Relaxed structures from a DFT study of the reaction N-H* + N-Si(NH2)3* → (N)2Si(NH2)2* + NH3 (condensation; following N-H* + SiCl4 → N-SiCl3* + HCl and then N-SiCl3* + NH3 → N-SiCl2(NH2)* + HCl and then N-SiCl2(NH2)* + NH3 → N-SiCl(NH2)2* + HCl and then N-SiCl(NH2)2* + NH3 → N-Si(NH2)3* + HCl; the grafted Si is bonded to one NH of the surface) on β-Si3N4(0001) with 6.0 NH2 and 6.0 NH per nm²

They can include metastable forms, forms that only their symmetry keeps from distorting, and reference structures, such as a clean host or a free molecule. Many lattices were held, and may come from another functional. Learned potentials proposed many of the starting structures, and made any amorphous part.

A slab (50 H, 72 N and 46 Si atoms), relaxed in r2SCAN+rVV10 with the first 60 atoms held:
168
Lattice="13.1581 0 0 -6.5791 11.3953 0 0 0 25" pbc="T T F"
H 10.907 0.976 6
H 6.859 1.361 6
H 1.971 1.461 6
H 4.328 4.775 6
H 0.28 5.159 6
H 8.55 5.26 6
H -2.251 8.573 6
H 6.859 8.958 6
H 1.971 9.058 6
H 4.546 1.866 6.36
H -0.657 2.727 6.36
H 9.268 3.005 6.359
H -2.033 5.664 6.36
H 5.922 6.525 6.36
H 2.69 6.803 6.359
H 4.546 9.463 6.36
H -0.657 10.323 6.36
H -3.89 10.602 6.359
N 8.772 0 7.197
Si 10.487 0.212 7.197
Si 7.731 1.378 7.197
Si 1.52 2.207 7.197
N -0.203 2.392 7.197
N 4.609 2.426 7.197
N 8.752 2.779 7.197
N 2.193 3.798 7.197
Si 3.908 4.011 7.197
Si 1.152 5.177 7.197
Si 8.099 6.006 7.197
N -1.97 6.225 7.197
N 6.376 6.19 7.197
N 2.173 6.577 7.197
N -4.386 7.597 7.197
Si -2.672 7.809 7.197
Si 7.731 8.975 7.197
Si 1.52 9.804 7.197
N -0.203 9.989 7.197
N 4.609 10.023 7.197
N -4.406 10.375 7.197
N 4.386 0 8.649
N 10.985 1.02 8.649
N 1.97 1.372 8.649
N 6.782 1.406 8.649
Si 5.059 1.591 8.649
Si -1.152 2.42 8.649
Si 9.251 3.586 8.649
N -2.193 3.798 8.649
N 4.406 4.818 8.649
N 0.203 5.205 8.649
N 8.549 5.171 8.649
Si -1.52 5.39 8.649
Si 5.427 6.218 8.649
Si 2.672 7.384 8.649
N 4.386 7.597 8.649
N -2.173 8.617 8.649
N 1.97 8.969 8.649
N 6.782 9.003 8.649
Si 5.059 9.188 8.649
Si -1.152 10.017 8.649
Si -3.908 11.183 8.649
Si 10.493 0.202 10.102
Si 7.739 1.388 10.1
Si 1.503 2.211 10.098
N -0.222 2.387 10.095
N 4.624 2.424 10.09
N 8.759 2.791 10.093
N 2.192 3.799 10.118
Si 3.911 4.005 10.106
Si 1.155 5.183 10.099
Si 8.084 6.006 10.101
N -1.964 6.209 10.096
N 6.359 6.19 10.097
N 2.184 6.588 10.101
N -4.384 7.596 10.132
Si -2.663 7.796 10.101
Si 7.74 8.986 10.101
Si 1.51 9.803 10.11
N -0.215 9.988 10.091
N 4.62 10.012 10.098
N -4.401 10.39 10.092
N 2.195 11.393 10.13
N 1.947 1.383 11.549
Si 5.08 1.599 11.548
N 0.206 5.18 11.544
Si -1.177 10.022 11.536
Si -3.913 11.213 11.545
N 4.381 0.015 11.623
N 10.986 1 11.558
N 6.8 1.416 11.553
Si -1.163 2.404 11.56
Si 9.243 3.598 11.555
N 4.391 4.815 11.563
N 8.531 5.173 11.555
Si -1.505 5.376 11.554
Si 5.411 6.206 11.558
Si 2.67 7.4 11.56
N 4.391 7.605 11.643
N -2.162 8.603 11.554
N 1.954 8.982 11.584
N 6.803 9.014 11.562
Si 5.083 9.189 11.557
N 10.96 3.792 11.653
N -0.156 2.405 12.943
N 4.583 2.465 12.925
N 8.748 2.725 12.938
N -2.007 6.249 12.939
N 6.427 6.229 12.935
N 2.151 6.542 12.944
N -0.191 10.072 12.922
N 4.586 10.057 12.945
N -4.389 10.333 12.925
Si 10.48 0.222 13.024
Si 7.724 1.361 13.02
Si 1.545 2.217 13.015
Si 3.901 4.026 13.046
Si 1.147 5.163 13.006
Si 8.12 6.008 13.014
Si -2.671 7.824 13.015
Si 7.754 8.968 13.009
Si 1.493 9.825 13.036
N 2.192 3.81 13.146
N -4.374 7.593 13.174
N 2.198 11.389 13.18
H 4.209 1.837 13.635
H 9.51 2.683 13.616
H -0.496 3.084 13.625
H -2.442 5.618 13.614
H 6.09 6.884 13.637
H -3.642 10.303 13.618
H -0.506 10.804 13.564
H 1.934 7.212 13.686
H 4.395 9.426 13.728
H 3.964 7.37 14.347
N 10.903 1.122 14.432
N 6.728 1.279 14.428
N 2.123 1.406 14.419
N 0.171 5.122 14.427
N 8.675 5.174 14.424
N -2.245 8.736 14.419
H 8.355 4.223 14.547
N 4.414 4.678 14.547
N 1.63 8.92 14.519
N 6.82 8.953 14.474
H -1.316 9.125 14.478
H 1.813 0.467 14.618
H 11.863 1.369 14.617
H 6.085 2.035 14.62
H 5.385 4.962 14.59
H -0.547 5.818 14.571
H 6.239 9.772 14.614
H 0.678 8.669 14.77
H 3.839 5.388 14.981
N 4.042 7.937 15.181
H 10.355 0.949 15.262
H 7.199 0.958 15.264
H 2.227 1.971 15.25
H 0.633 4.835 15.278
H 8.589 5.705 15.281
H -2.572 8.383 15.308
H 7.427 8.822 15.277
H 4.984 7.963 15.538
Si 2.68 8.692 15.866
H 4.103 10.531 16.388
H 1.085 7.127 16.668
N 3.335 9.994 16.761
N 1.655 7.894 16.996
H 2.758 10.546 17.377
H 2.032 7.675 17.907

A slab (50 H, 72 N and 46 Si atoms), relaxed in r2SCAN+rVV10 with the first 60 atoms held:
168
Lattice="13.1581 0 0 -6.5791 11.3953 0 0 0 25" pbc="T T F"
H 10.907 0.976 6
H 6.859 1.361 6
H 1.971 1.461 6
H 4.328 4.775 6
H 0.28 5.159 6
H 8.55 5.26 6
H -2.251 8.573 6
H 6.859 8.958 6
H 1.971 9.058 6
H 4.546 1.866 6.36
H -0.657 2.727 6.36
H 9.268 3.005 6.359
H -2.033 5.664 6.36
H 5.922 6.525 6.36
H 2.69 6.803 6.359
H 4.546 9.463 6.36
H -0.657 10.323 6.36
H -3.89 10.602 6.359
N 8.772 0 7.197
Si 10.487 0.212 7.197
Si 7.731 1.378 7.197
Si 1.52 2.207 7.197
N -0.203 2.392 7.197
N 4.609 2.426 7.197
N 8.752 2.779 7.197
N 2.193 3.798 7.197
Si 3.908 4.011 7.197
Si 1.152 5.177 7.197
Si 8.099 6.006 7.197
N -1.97 6.225 7.197
N 6.376 6.19 7.197
N 2.173 6.577 7.197
N -4.386 7.597 7.197
Si -2.672 7.809 7.197
Si 7.731 8.975 7.197
Si 1.52 9.804 7.197
N -0.203 9.989 7.197
N 4.609 10.023 7.197
N -4.406 10.375 7.197
N 4.386 0 8.649
N 10.985 1.02 8.649
N 1.97 1.372 8.649
N 6.782 1.406 8.649
Si 5.059 1.591 8.649
Si -1.152 2.42 8.649
Si 9.251 3.586 8.649
N -2.193 3.798 8.649
N 4.406 4.818 8.649
N 0.203 5.205 8.649
N 8.549 5.171 8.649
Si -1.52 5.39 8.649
Si 5.427 6.218 8.649
Si 2.672 7.384 8.649
N 4.386 7.597 8.649
N -2.173 8.617 8.649
N 1.97 8.969 8.649
N 6.782 9.003 8.649
Si 5.059 9.188 8.649
Si -1.152 10.017 8.649
Si -3.908 11.183 8.649
Si 10.482 0.201 10.097
Si 7.736 1.388 10.101
Si 1.507 2.217 10.094
N -0.221 2.387 10.098
N 4.617 2.426 10.085
N 8.762 2.788 10.093
N 2.186 3.805 10.114
Si 3.903 4.006 10.102
Si 1.164 5.203 10.099
Si 8.092 6.007 10.098
N -1.962 6.211 10.091
N 6.364 6.185 10.094
N 2.194 6.597 10.133
N -4.387 7.6 10.13
Si -2.665 7.795 10.098
Si 7.737 8.989 10.102
Si 1.506 9.792 10.111
N -0.218 9.987 10.088
N 4.616 10.013 10.095
N -4.412 10.397 10.092
N 2.186 11.389 10.133
N 1.96 1.403 11.548
Si 5.067 1.593 11.537
Si -1.171 2.396 11.549
Si 9.254 3.599 11.549
N 0.229 5.243 11.55
N 8.563 5.181 11.542
Si -1.492 5.387 11.55
Si 5.419 6.191 11.549
N -2.171 8.607 11.545
Si 5.076 9.183 11.548
Si -1.186 10.024 11.528
Si -3.92 11.222 11.54
N 4.372 0.014 11.604
N 10.955 1.009 11.554
N 6.788 1.435 11.55
N 4.388 4.806 11.563
N 1.943 8.968 11.578
N 6.797 9.019 11.564
N -2.184 3.797 11.653
Si 2.644 7.378 11.659
N 4.39 7.592 11.653
N -0.161 2.349 12.924
N 4.535 2.427 12.921
N 8.753 2.719 12.933
N 6.456 6.177 12.905
N -2.049 6.252 12.916
N -0.205 10.087 12.903
N 4.578 10.064 12.929
N -4.385 10.341 12.922
Si 10.443 0.213 13.007
Si 7.71 1.36 13.014
Si 1.539 2.24 13.011
Si 3.896 4.007 13.034
Si 1.179 5.247 13.015
Si 8.14 6.014 13
Si -2.677 7.84 13.009
Si 7.743 8.981 13.016
Si 1.465 9.791 13.02
N 2.175 3.839 13.145
N 2.184 6.624 13.149
N -4.381 7.61 13.184
N 2.166 11.382 13.185
H 4.101 1.787 13.587
H 9.494 2.711 13.631
H -2.512 5.626 13.578
H 4.534 7.505 13.619
H -3.626 10.302 13.603
H -0.549 10.757 13.589
H 6.042 6.562 13.746
H 4.304 9.447 13.69
H -0.683 2.561 13.763
H -0.605 5.929 14.317
N 6.71 1.305 14.42
N 2.091 1.434 14.427
N 0.104 5.203 14.406
N 8.693 5.181 14.416
N -2.203 8.722 14.418
N 10.916 1.069 14.455
H 5.984 2 14.529
H 8.35 4.238 14.546
H -0.391 4.326 14.516
N 4.503 4.59 14.542
H -1.212 8.912 14.511
N 1.742 8.914 14.466
N 6.823 9.037 14.487
H 1.842 0.472 14.602
N 4.33 7.451 14.613
H 6.271 9.881 14.594
H 11.884 0.959 14.734
H 5.458 4.271 14.669
H 4.531 5.613 14.659
Si 2.65 7.54 14.968
H 4.992 8.016 15.127
H 10.317 0.836 15.238
H 7.177 1.097 15.292
H 2.222 1.983 15.263
H 8.609 5.723 15.267
H -2.578 8.343 15.279
H 7.43 8.92 15.292
H 1.557 9.526 15.256
H 1.255 5.554 15.446
H 2.909 5.202 15.588
N 2.2 5.922 15.807
N 2.769 8.212 16.669
H 3.046 9.187 16.72
H 2.152 6.073 16.809
H 3.397 7.717 17.296

A slab (47 H, 71 N and 46 Si atoms), relaxed in r2SCAN+rVV10 with the first 60 atoms held:
164
Lattice="13.1581 0 0 -6.5791 11.3953 0 0 0 25" pbc="T T F"
H 10.907 0.976 6
H 6.859 1.361 6
H 1.971 1.461 6
H 4.328 4.775 6
H 0.28 5.159 6
H 8.55 5.26 6
H -2.251 8.573 6
H 6.859 8.958 6
H 1.971 9.058 6
H 4.546 1.866 6.36
H -0.657 2.727 6.36
H 9.268 3.005 6.359
H -2.033 5.664 6.36
H 5.922 6.525 6.36
H 2.69 6.803 6.359
H 4.546 9.463 6.36
H -0.657 10.323 6.36
H -3.89 10.602 6.359
N 8.772 0 7.197
Si 10.487 0.212 7.197
Si 7.731 1.378 7.197
Si 1.52 2.207 7.197
N -0.203 2.392 7.197
N 4.609 2.426 7.197
N 8.752 2.779 7.197
N 2.193 3.798 7.197
Si 3.908 4.011 7.197
Si 1.152 5.177 7.197
Si 8.099 6.006 7.197
N -1.97 6.225 7.197
N 6.376 6.19 7.197
N 2.173 6.577 7.197
N -4.386 7.597 7.197
Si -2.672 7.809 7.197
Si 7.731 8.975 7.197
Si 1.52 9.804 7.197
N -0.203 9.989 7.197
N 4.609 10.023 7.197
N -4.406 10.375 7.197
N 4.386 0 8.649
N 10.985 1.02 8.649
N 1.97 1.372 8.649
N 6.782 1.406 8.649
Si 5.059 1.591 8.649
Si -1.152 2.42 8.649
Si 9.251 3.586 8.649
N -2.193 3.798 8.649
N 4.406 4.818 8.649
N 0.203 5.205 8.649
N 8.549 5.171 8.649
Si -1.52 5.39 8.649
Si 5.427 6.218 8.649
Si 2.672 7.384 8.649
N 4.386 7.597 8.649
N -2.173 8.617 8.649
N 1.97 8.969 8.649
N 6.782 9.003 8.649
Si 5.059 9.188 8.649
Si -1.152 10.017 8.649
Si -3.908 11.183 8.649
Si 10.491 0.203 10.1
Si 7.74 1.392 10.1
Si 1.505 2.211 10.097
N -0.219 2.394 10.09
N 4.615 2.42 10.085
N 8.763 2.793 10.094
N 2.188 3.801 10.118
Si 3.906 4.003 10.107
Si 1.161 5.192 10.102
Si 8.087 6.009 10.1
N -1.956 6.213 10.094
N 6.358 6.189 10.101
N 2.192 6.592 10.123
N -4.386 7.599 10.129
Si -2.665 7.795 10.1
Si 7.738 8.987 10.099
Si 1.505 9.802 10.102
N -0.218 9.984 10.09
N 4.615 10.01 10.096
N -4.408 10.392 10.091
N 2.192 11.393 10.131
N 10.98 1.017 11.547
N 1.952 1.385 11.548
N 6.791 1.425 11.546
Si 5.07 1.576 11.532
N 8.557 5.188 11.548
Si -1.175 10.008 11.541
Si -3.92 11.207 11.547
Si -1.156 2.411 11.553
Si 9.256 3.609 11.551
N -2.181 3.804 11.647
N 4.383 4.806 11.569
N 0.232 5.247 11.561
Si -1.493 5.393 11.558
Si 5.41 6.194 11.562
Si 2.663 7.399 11.6
N -2.169 8.598 11.553
N 1.945 8.974 11.565
N 6.793 9.011 11.553
Si 5.075 9.186 11.556
N -2.203 11.39 11.613
N 4.385 7.599 11.673
N -0.151 2.412 12.932
N 4.546 2.41 12.907
N 8.748 2.741 12.933
N 6.438 6.17 12.919
N -2.026 6.255 12.935
N -0.179 10.052 12.919
N 4.57 10.082 12.924
N -4.406 10.328 12.927
Si 10.463 0.25 13.01
Si 7.71 1.383 13.014
Si 1.547 2.232 13.008
Si 3.921 3.986 13.048
Si 1.155 5.186 13.032
Si 8.126 6.005 13.015
Si -2.682 7.831 13.018
Si 7.728 8.963 13.01
Si 1.506 9.834 13.004
N 2.201 3.831 13.147
N 2.174 6.603 13.085
N 8.76 0.019 13.174
N -4.388 7.6 13.186
H 4.135 1.778 13.595
H 9.505 2.686 13.616
H -0.474 3.125 13.593
H -2.469 5.618 13.599
H -3.655 10.296 13.617
H -0.521 10.731 13.6
H 4.259 9.477 13.676
H 5.977 6.477 13.766
N 10.906 1.145 14.417
N 6.713 1.305 14.42
N 2.125 1.419 14.413
N 0.066 5 14.36
N 8.681 5.182 14.429
N -2.231 8.732 14.421
N 1.951 8.969 14.419
N 6.742 8.978 14.438
H 11.881 1.384 14.54
H -0.629 5.724 14.489
H 4.975 7.873 14.516
H -1.248 8.942 14.542
H 1.811 0.481 14.61
H 5.997 2.005 14.558
H 8.385 4.224 14.56
H 5.538 4.345 14.606
N 4.536 4.508 14.56
Si 2.559 7.388 14.593
H 6.234 9.841 14.592
H 4.394 5.478 14.848
N 4.237 7.386 15.022
H 2.234 1.983 15.244
H 0.525 4.761 15.227
H 2.16 9.586 15.196
H 10.468 0.858 15.281
H 7.195 1.083 15.281
H 8.618 5.715 15.286
H -2.65 8.406 15.282
H 7.267 8.73 15.269
H 4.369 7.572 16.009
N 1.939 6.724 16.053
H 0.941 6.723 16.197
H 2.347 5.866 16.399

A slab (47 H, 71 N and 46 Si atoms), relaxed in r2SCAN+rVV10 with the first 60 atoms held:
164
Lattice="13.1581 0 0 -6.5791 11.3953 0 0 0 25" pbc="T T F"
H 10.907 0.976 6
H 6.859 1.361 6
H 1.971 1.461 6
H 4.328 4.775 6
H 0.28 5.159 6
H 8.55 5.26 6
H -2.251 8.573 6
H 6.859 8.958 6
H 1.971 9.058 6
H 4.546 1.866 6.36
H -0.657 2.727 6.36
H 9.268 3.005 6.359
H -2.033 5.664 6.36
H 5.922 6.525 6.36
H 2.69 6.803 6.359
H 4.546 9.463 6.36
H -0.657 10.323 6.36
H -3.89 10.602 6.359
N 8.772 0 7.197
Si 10.487 0.212 7.197
Si 7.731 1.378 7.197
Si 1.52 2.207 7.197
N -0.203 2.392 7.197
N 4.609 2.426 7.197
N 8.752 2.779 7.197
N 2.193 3.798 7.197
Si 3.908 4.011 7.197
Si 1.152 5.177 7.197
Si 8.099 6.006 7.197
N -1.97 6.225 7.197
N 6.376 6.19 7.197
N 2.173 6.577 7.197
N -4.386 7.597 7.197
Si -2.672 7.809 7.197
Si 7.731 8.975 7.197
Si 1.52 9.804 7.197
N -0.203 9.989 7.197
N 4.609 10.023 7.197
N -4.406 10.375 7.197
N 4.386 0 8.649
N 10.985 1.02 8.649
N 1.97 1.372 8.649
N 6.782 1.406 8.649
Si 5.059 1.591 8.649
Si -1.152 2.42 8.649
Si 9.251 3.586 8.649
N -2.193 3.798 8.649
N 4.406 4.818 8.649
N 0.203 5.205 8.649
N 8.549 5.171 8.649
Si -1.52 5.39 8.649
Si 5.427 6.218 8.649
Si 2.672 7.384 8.649
N 4.386 7.597 8.649
N -2.173 8.617 8.649
N 1.97 8.969 8.649
N 6.782 9.003 8.649
Si 5.059 9.188 8.649
Si -1.152 10.017 8.649
Si -3.908 11.183 8.649
Si 10.49 0.203 10.098
Si 7.742 1.391 10.098
Si 1.506 2.211 10.097
N -0.218 2.395 10.089
N 4.617 2.42 10.084
N 8.761 2.795 10.095
N 2.19 3.801 10.121
Si 3.909 4.003 10.108
Si 1.16 5.192 10.102
Si 8.08 6.007 10.103
N -1.96 6.212 10.093
N 6.352 6.19 10.104
N 2.191 6.59 10.123
N 8.77 7.597 10.132
Si -2.666 7.795 10.101
Si 7.738 8.987 10.1
Si 1.506 9.802 10.1
N -0.217 9.981 10.092
N 4.618 10.012 10.093
N -4.403 10.389 10.091
N 2.193 11.392 10.127
N 10.978 1.02 11.543
N 1.955 1.38 11.545
N 6.796 1.419 11.544
Si 5.076 1.575 11.529
Si -1.159 2.413 11.549
Si -1.166 10.001 11.549
Si -3.909 11.207 11.545
Si 9.25 3.61 11.554
N -2.186 3.806 11.646
N 4.386 4.807 11.574
N 0.229 5.244 11.558
N 8.53 5.182 11.558
Si -1.496 5.393 11.557
Si 5.402 6.201 11.566
Si 2.657 7.397 11.602
N -2.169 8.595 11.556
N 1.949 8.975 11.558
N 6.793 9.015 11.555
Si 5.073 9.19 11.553
N -2.191 11.387 11.618
N 4.38 7.604 11.669
N -0.155 2.401 12.927
N 4.556 2.426 12.89
N 8.746 2.741 12.935
N 6.412 6.193 12.947
N -2.036 6.251 12.934
N -0.167 10.03 12.934
N 4.575 10.089 12.92
N -4.394 10.331 12.925
Si 10.464 0.257 13.006
Si 7.71 1.383 13.014
Si 1.544 2.22 13.008
Si 3.904 3.987 13.043
Si 1.148 5.181 13.033
Si 8.108 6.01 13.023
Si -2.689 7.828 13.019
Si 7.733 8.976 13.007
Si 1.524 9.827 13.003
N 2.158 6.601 13.084
N 8.761 0.02 13.172
N 2.19 3.82 13.151
N 8.76 7.602 13.189
H 4.215 1.803 13.62
H 9.499 2.692 13.623
H -0.476 3.115 13.587
H -2.491 5.612 13.589
H 4.194 9.478 13.634
H -3.644 10.299 13.616
H -0.51 10.713 13.611
H 6.013 6.779 13.676
N 10.905 1.149 14.417
N 6.709 1.318 14.42
N 2.115 1.41 14.416
N 0.054 4.979 14.351
N 8.677 5.185 14.432
N -2.239 8.727 14.424
N 2.062 8.971 14.39
N 6.75 9.006 14.44
H 11.882 1.379 14.54
H -0.673 5.665 14.5
H -1.255 8.929 14.549
H 1.805 0.47 14.61
H 6.06 2.077 14.583
H 8.364 4.234 14.574
N 4.416 4.536 14.578
Si 2.612 7.364 14.591
H 6.222 9.865 14.559
H 5.334 4.946 14.666
H 4.959 8.114 14.77
H 2.332 9.594 15.143
H 2.213 1.972 15.249
H 0.481 4.651 15.205
H 3.727 4.965 15.181
N 4.219 7.543 15.171
H 10.473 0.844 15.278
H 7.195 1.063 15.27
H 8.629 5.725 15.285
H -2.661 8.4 15.283
H 7.287 8.813 15.278
H 4.642 6.768 15.657
N 1.983 6.476 15.939
H 0.983 6.368 16.006
H 2.342 6.834 16.816

A slab (47 H, 71 N and 46 Si atoms), relaxed in r2SCAN+rVV10 with the first 60 atoms held:
164
Lattice="13.1581 0 0 -6.5791 11.3953 0 0 0 25" pbc="T T F"
H 10.907 0.976 6
H 6.859 1.361 6
H 1.971 1.461 6
H 4.328 4.775 6
H 0.28 5.159 6
H 8.55 5.26 6
H -2.251 8.573 6
H 6.859 8.958 6
H 1.971 9.058 6
H 4.546 1.866 6.36
H -0.657 2.727 6.36
H 9.268 3.005 6.359
H -2.033 5.664 6.36
H 5.922 6.525 6.36
H 2.69 6.803 6.359
H 4.546 9.463 6.36
H -0.657 10.323 6.36
H -3.89 10.602 6.359
N 8.772 0 7.197
Si 10.487 0.212 7.197
Si 7.731 1.378 7.197
Si 1.52 2.207 7.197
N -0.203 2.392 7.197
N 4.609 2.426 7.197
N 8.752 2.779 7.197
N 2.193 3.798 7.197
Si 3.908 4.011 7.197
Si 1.152 5.177 7.197
Si 8.099 6.006 7.197
N -1.97 6.225 7.197
N 6.376 6.19 7.197
N 2.173 6.577 7.197
N -4.386 7.597 7.197
Si -2.672 7.809 7.197
Si 7.731 8.975 7.197
Si 1.52 9.804 7.197
N -0.203 9.989 7.197
N 4.609 10.023 7.197
N -4.406 10.375 7.197
N 4.386 0 8.649
N 10.985 1.02 8.649
N 1.97 1.372 8.649
N 6.782 1.406 8.649
Si 5.059 1.591 8.649
Si -1.152 2.42 8.649
Si 9.251 3.586 8.649
N -2.193 3.798 8.649
N 4.406 4.818 8.649
N 0.203 5.205 8.649
N 8.549 5.171 8.649
Si -1.52 5.39 8.649
Si 5.427 6.218 8.649
Si 2.672 7.384 8.649
N 4.386 7.597 8.649
N -2.173 8.617 8.649
N 1.97 8.969 8.649
N 6.782 9.003 8.649
Si 5.059 9.188 8.649
Si -1.152 10.017 8.649
Si -3.908 11.183 8.649
Si 10.49 0.202 10.099
Si 7.741 1.391 10.099
Si 1.505 2.21 10.097
N -0.219 2.392 10.092
N 4.619 2.422 10.09
N 8.761 2.792 10.094
N 2.19 3.8 10.121
Si 3.908 4.004 10.107
Si 1.157 5.189 10.1
Si 8.091 6.006 10.1
N -1.958 6.212 10.092
N 6.359 6.192 10.106
N 2.188 6.587 10.116
N -4.385 7.596 10.115
Si -2.666 7.795 10.098
Si 7.737 8.981 10.106
Si 1.503 9.803 10.1
N -0.219 9.985 10.09
N 4.621 10.014 10.098
N -4.409 10.39 10.089
N 2.191 11.392 10.127
N 10.971 1.017 11.547
N 1.957 1.384 11.547
N 6.794 1.423 11.548
Si 5.076 1.572 11.534
N 8.561 5.186 11.546
N -2.171 8.595 11.549
Si -1.172 9.999 11.546
Si -3.915 11.203 11.542
Si -1.164 2.408 11.552
Si 9.251 3.607 11.552
N -2.186 3.801 11.648
N 4.383 4.81 11.581
N 0.223 5.234 11.555
Si -1.502 5.391 11.557
Si 5.41 6.209 11.565
Si 2.656 7.401 11.584
N 4.377 7.605 11.649
N 1.945 8.974 11.557
N 6.8 8.989 11.565
Si 5.085 9.19 11.557
N -2.197 11.389 11.618
N -0.162 2.404 12.935
N 4.554 2.415 12.917
N 8.744 2.735 12.935
N -2.021 6.256 12.937
N -0.171 10.026 12.922
N 4.591 10.086 12.925
N -4.405 10.34 12.92
Si 10.469 0.242 13.012
Si 7.717 1.369 13.012
Si 1.532 2.216 13.006
Si 3.89 3.977 13.024
Si 1.139 5.184 13.025
Si 8.107 6.006 13.012
N 6.408 6.178 12.952
Si -2.695 7.827 13.013
Si 7.738 8.975 13.046
Si 1.516 9.819 13.006
N 2.182 3.82 13.146
N 2.159 6.592 13.059
N 8.759 7.589 13.142
N 8.766 0.008 13.173
H 4.114 1.779 13.585
H 9.501 2.685 13.618
H -0.489 3.109 13.6
H -2.466 5.622 13.602
H -3.668 10.321 13.625
H -0.524 10.678 13.622
H 5.897 5.789 13.747
H 4.447 9.519 13.754
H 4.859 7.64 14.046
N 10.902 1.136 14.425
N 6.718 1.28 14.417
N 2.118 1.412 14.418
N 0.08 5.019 14.375
N 8.648 5.182 14.429
N -2.271 8.729 14.417
N 1.981 8.949 14.414
H 5.981 1.956 14.54
N 4.482 4.613 14.533
H -0.633 5.722 14.518
Si 2.618 7.371 14.543
H 1.813 0.464 14.594
H 11.879 1.356 14.562
H 8.369 4.221 14.564
H -1.297 8.902 14.617
N 6.963 9.15 14.564
H 6.361 9.959 14.649
N 4.301 7.561 14.893
H 5.18 4.022 14.966
H 6.496 8.364 14.993
H 2.314 9.574 15.139
H 0.545 4.75 15.23
H 3.751 4.831 15.204
H -2.811 8.53 15.248
H 10.457 0.835 15.282
H 7.185 1.049 15.283
H 2.099 1.972 15.261
H 8.598 5.723 15.282
H 4.679 6.739 15.352
N 2.126 6.479 15.952
H 1.139 6.484 16.167
H 2.631 6.785 16.777

A slab (47 H, 71 N and 46 Si atoms), relaxed in r2SCAN+rVV10 with the first 60 atoms held:
164
Lattice="13.1581 0 0 -6.5791 11.3953 0 0 0 25" pbc="T T F"
H 10.907 0.976 6
H 6.859 1.361 6
H 1.971 1.461 6
H 4.328 4.775 6
H 0.28 5.159 6
H 8.55 5.26 6
H -2.251 8.573 6
H 6.859 8.958 6
H 1.971 9.058 6
H 4.546 1.866 6.36
H -0.657 2.727 6.36
H 9.268 3.005 6.359
H -2.033 5.664 6.36
H 5.922 6.525 6.36
H 2.69 6.803 6.359
H 4.546 9.463 6.36
H -0.657 10.323 6.36
H -3.89 10.602 6.359
N 8.772 0 7.197
Si 10.487 0.212 7.197
Si 7.731 1.378 7.197
Si 1.52 2.207 7.197
N -0.203 2.392 7.197
N 4.609 2.426 7.197
N 8.752 2.779 7.197
N 2.193 3.798 7.197
Si 3.908 4.011 7.197
Si 1.152 5.177 7.197
Si 8.099 6.006 7.197
N -1.97 6.225 7.197
N 6.376 6.19 7.197
N 2.173 6.577 7.197
N -4.386 7.597 7.197
Si -2.672 7.809 7.197
Si 7.731 8.975 7.197
Si 1.52 9.804 7.197
N -0.203 9.989 7.197
N 4.609 10.023 7.197
N -4.406 10.375 7.197
N 4.386 0 8.649
N 10.985 1.02 8.649
N 1.97 1.372 8.649
N 6.782 1.406 8.649
Si 5.059 1.591 8.649
Si -1.152 2.42 8.649
Si 9.251 3.586 8.649
N -2.193 3.798 8.649
N 4.406 4.818 8.649
N 0.203 5.205 8.649
N 8.549 5.171 8.649
Si -1.52 5.39 8.649
Si 5.427 6.218 8.649
Si 2.672 7.384 8.649
N 4.386 7.597 8.649
N -2.173 8.617 8.649
N 1.97 8.969 8.649
N 6.782 9.003 8.649
Si 5.059 9.188 8.649
Si -1.152 10.017 8.649
Si -3.908 11.183 8.649
Si 10.491 0.202 10.1
Si 7.74 1.392 10.1
Si 1.505 2.211 10.097
N -0.219 2.393 10.091
N 4.615 2.419 10.085
N 8.763 2.793 10.094
N 2.188 3.801 10.117
Si 3.906 4.003 10.107
Si 1.161 5.192 10.102
Si 8.087 6.009 10.1
N -1.956 6.213 10.094
N 6.358 6.19 10.102
N 2.192 6.592 10.123
N -4.386 7.599 10.128
Si -2.665 7.795 10.1
Si 7.738 8.987 10.099
Si 1.505 9.802 10.102
N -0.218 9.984 10.09
N 4.616 10.01 10.096
N -4.408 10.392 10.091
N 2.192 11.393 10.131
N 10.98 1.017 11.547
N 1.952 1.385 11.548
N 6.791 1.425 11.546
Si 5.07 1.575 11.532
N 8.558 5.188 11.547
Si -1.175 10.008 11.541
Si -3.92 11.207 11.547
Si -1.156 2.41 11.554
Si 9.257 3.609 11.551
N -2.181 3.804 11.648
N 4.382 4.806 11.569
N 0.232 5.246 11.56
Si -1.493 5.393 11.558
Si 5.41 6.194 11.562
Si 2.662 7.399 11.6
N -2.17 8.598 11.553
N 1.945 8.974 11.565
N 6.794 9.009 11.553
Si 5.076 9.186 11.556
N -2.203 11.39 11.614
N 4.385 7.599 11.674
N -0.151 2.41 12.933
N 4.548 2.41 12.907
N 8.746 2.742 12.933
N 6.438 6.169 12.919
N -2.025 6.255 12.935
N -0.179 10.051 12.919
N 4.571 10.083 12.924
N -4.408 10.329 12.927
Si 10.463 0.25 13.01
Si 7.709 1.384 13.013
Si 1.548 2.232 13.008
Si 3.921 3.986 13.047
Si 1.155 5.186 13.032
Si 8.126 6.005 13.014
Si -2.682 7.83 13.018
Si 7.728 8.963 13.009
Si 1.505 9.834 13.003
N 2.201 3.831 13.147
N 2.172 6.604 13.085
N 8.76 0.019 13.174
N -4.388 7.6 13.186
H 4.14 1.778 13.596
H 9.502 2.69 13.617
H -0.475 3.121 13.594
H -2.465 5.618 13.601
H -3.659 10.3 13.62
H -0.523 10.728 13.601
H 4.264 9.479 13.678
H 5.977 6.472 13.767
N 10.905 1.143 14.418
N 6.715 1.305 14.421
N 2.125 1.422 14.414
N 0.067 4.999 14.361
N 8.679 5.184 14.431
N -2.23 8.73 14.422
N 1.95 8.971 14.419
N 6.743 8.975 14.439
H 11.88 1.379 14.55
H -0.625 5.724 14.497
H 4.973 7.868 14.512
H -1.247 8.935 14.545
H 1.806 0.487 14.62
H 6.003 2.007 14.566
H 8.38 4.228 14.568
H 5.537 4.347 14.606
N 4.535 4.508 14.561
Si 2.556 7.389 14.593
H 6.238 9.839 14.599
H 4.391 5.477 14.85
N 4.235 7.386 15.022
H 2.247 1.989 15.241
H 0.526 4.753 15.225
H 2.16 9.587 15.195
H 10.456 0.864 15.279
H 7.195 1.072 15.28
H 8.619 5.722 15.285
H -2.652 8.404 15.282
H 7.266 8.718 15.268
H 4.368 7.577 16.008
N 1.934 6.73 16.054
H 0.936 6.735 16.198
H 2.337 5.87 16.403
